Simulation summary

## monoclinic Tl2SnTe3 (C2/m, no. 12), +2.4% biaxial strain in the (001) plane, other dimensions held
rev-vdW-DF2 results
strain energy per atom: 6.263 meV atom⁻¹
mean in-plane stress σ∥ (positive = tensile): 1.103 GPa

## orthorhombic In4GaAs5 (Imm2, no. 44), +0.75% shear strain between [010] and [100]
PET-MAD-S 1.6+D3(BJ) (machine-learned potential) results
strain energy per atom: 0.093 meV atom⁻¹
shearing stress (τ): 0.134 GPa

## rhombohedral Li2ZrMoO6 (R3, no. 146)
PBE results
remark: doubtful: it includes the strain energy of another functional's geometry
ΔEf: -2.43 eV atom⁻¹

## tetragonal HfTlAlBi2 (P-4m2, no. 115), -1.6% biaxial strain in the (100) plane
PBEsol results
atomic volume: 30.3 A^3/atom